Calculated properties

## ZrGa₂I₄Br₂ (C2/m)
r2SCAN+rVV10 results
Ga 4s orbital occupancy per atom: 1.9
DOS-weighted average of E − E_VBM over occupied Ga 4s states: -3.31 eV
Ga 4p orbital occupancy per atom: 1.0
Zr 4d orbital occupancy per atom: 2.6
I 5p orbital occupancy per atom: 5.2
DOS-weighted average of E − E_VBM over occupied I 5p states: -1.79 eV

## low-temperature GaLiSi₂O₆ clinopyroxene
r²SCAN results
mean Bader basin volume V_Bader of Li: 3.3 Å3
mean Bader basin volume V_Bader of Ga: 6.9 Å3
mean Bader basin volume V_Bader of Si: 2.7 Å3
mean Bader basin volume V_Bader of O: 14.2 Å3